According to r²SCAN+U, titanium vanadium oxide (Ti2VO5) (Cmcm) has a magnetization M of 0.38 μB per atom. At the r2SCAN meta-GGA level, MgZn3O4 (Cm) shows a magnetization M of 0.00 μB per atom. According to optB86b-vdW, titanium telluride (TiTe3) (P21/m) has a magnetization M of 0.00 μB per atom. According to r2SCAN meta-GGA, titanium tantalum carbide (Ti3TaC2) (R-3m) has a magnetization M of 0.00 μB per atom.